DFT results

We ran LDA+SOC on Te4AsP3I4 (space group P3m1) (remark: doubtful: it includes the strain energy of another functional's geometry) and found that its formation energy referenced to the P3m1 phases of TeAsI and TePI is 1.904 meV per atom.
When CuAuTiMg (space group #216) is calculated with rVV10, the atomic volume is 16.4 Å^3/atom.
We ran HSE on Cs2GeP2 (space group #72) and found that its maximum first-shell Ge–neighbour separation r_max is 2.362 Å.
When PbTi3 (space group #63) is calculated with GGA-PBEsol, the density of states N(E) averaged over approximately EF ± 0.4 eV is 1.231 states/eV per atom, the G_VRH is 33.19 GPa, the VRH Young's modulus is 91.02 GPa, the highest phonon frequency at q = 0 for the cell used in the calculation is 269.7 cm-1, the Poisson's ratio (Hill) is 0.371 and the speed of sound (longitudinal, polycrystalline) is 4.465 km s⁻¹.